* amorphous oxide with a metal composition of In:Ga:Zn = 1:4:1, Ga atom (neighbours O at 1.81, 1.86, 1.86 and 1.88 Å; nearest metal Ga at 3.00 Å; 4.4 Å from the defect) at an O vacancy (charge +1; the missing O was bonded to 2 Ga and 1 Zn; nearest metals Ga at 1.7 Å, Ga at 2.5 Å, Zn at 2.6 Å, Ga at 2.9 Å and Ga at 3.5 Å): r2SCAN meta-GGA (remark: a learned potential made the glass; it may ionize in a larger cell; this form is never the stable one in HSE06) net s spin on the atom (in its PAW sphere) 0.010 electrons, net p spin on the atom (in its PAW sphere) 0.007 electrons, net d spin on the atom (in its PAW sphere) 0.001 electrons
* surface-fluorinated wurtzite ZnO(10-10), θ(F) = 11.9 nm⁻², top Zn atom (originally bonded to 4 F and 1 O) carrying 2 acnac (the surface has 2 F fewer; acnac = 4-iminopent-2-en-2-olate), simulation cell with a 1.34 nm² cross-section parallel to the surface: r2SCAN+rVV10 (remark: the surface is metastable, as it has a lower form) Bader charge of the Zn atom 1.29 e, total Bader charge of the ligands -0.96 e, outward displacement of the Zn atom 1.07 Å, length of the Zn atom's shortest bond to the surface 2.00 Å, number of the Zn atom's remaining bonds to the surface 1
* gaseous V(NEtMe)2, name: bis(ethylmethylamido)vanadium: binary-encounter-Bethe (BEB) theory on G0W0 levels//ωB97X-D3(BJ) (remark: not checked against measurements) electron-impact ionization rate coefficient (Maxwellian electrons, kT = 2 eV) 1.8e-15 m³/s, electron-impact ionization rate coefficient (Maxwellian electrons, kT = 3 eV) 9.9e-15 m³/s, electron-impact ionization rate coefficient (Maxwellian electrons, kT = 5 eV) 4.9e-14 m³/s, electron-impact ionization rate coefficient (Maxwellian electrons, kT = 10 eV) 2.2e-13 m³/s
* amorphous oxide with a metal composition of In:Ga:Zn = 2:3:1, Zn atom (bonded to 5 O at 2.02 to 2.33 Å), quenched, defect-free, sample ID 6: HSE06 on r2SCAN geometries (remark: such values missed their lab check; a learned potential made the glass) quadrupole coupling C_Q of ⁶⁷Zn 15.4 MHz
* (0001)-oriented beta-Si3N4 with surface concentrations of 6.0 NH2/nm2 and 6.0 NH/nm2, reaction N-H* + Mg(EtCp)2 → N-Mg(EtCp)* + EtCpH (first ligand exchange), calculated in a cell of 1.50 square nanometers: HSE06-D3(BJ)//r2SCAN+rVV10 with a ωB97M-V cluster correction (remark: not checked against measurements) reaction energy (from the separated reactants to the separated products) -0.11 eV, reaction energy (from the separated reactants to the adsorbed products, before desorption) -0.06 eV
* gas-phase proton-transfer reaction SiH2IN(CH3)2 + HI → SiHI2N(CH3)2 + H2: transition-state theory with Eckart tunneling on PW6B95-D3(BJ)//ωB97X-D3(BJ) (remark: the same calculation in ωB97M-V missed its lab check on rates) log10 of the rate constant in cm³ molecule⁻¹ s⁻¹ (100 °C, high-pressure limit) -30.2, log10 of the rate constant in cm³ molecule⁻¹ s⁻¹ (200 °C, high-pressure limit) -26.5, log10 of the rate constant in cm³ molecule⁻¹ s⁻¹ (300 °C, high-pressure limit) -24.1, log10 of the rate constant in cm³ molecule⁻¹ s⁻¹ (400 °C, high-pressure limit) -22.4
* amorphous oxide with a metal composition of In:Ga:Zn = 10:1:1, In atom (bonded to 5 O; to 6 O without the defect; 2.39 Å from the defect) at an O vacancy (charge +2; the missing O was bonded to 2 In and 1 Zn; nearest metals In at 2.4 Å, Zn at 2.5 Å, In at 2.6 Å, In at 3.3 Å and In at 3.6 Å): HSE06 on r2SCAN geometries (remark: such values missed their lab check, which had only other elements; a learned potential made the glass; the structure isn't a minimum in HSE06; includes a lasting rearrangement of the glass) quadrupole coupling C_Q of ¹¹⁵In 203 MHz
* an extra B atom in amorphous Ti35Si22N43, in one cell, at the highest saddle of the easiest endless path, with nearby atoms N 1.90, Si 1.96, Ti 2.03, Si 2.09, Ti 2.16, Ti 2.24 Å away, without zero-point energy: PBEsol on rescaled r2SCAN geometries (remark: not checked against measurements; a most stable site has a host atom moved to another place, and a lower one may have been missed; for H in metallic glasses such barriers are mostly above the measured ones; a learned potential made the glass) activation energy of diffusion 2.43 eV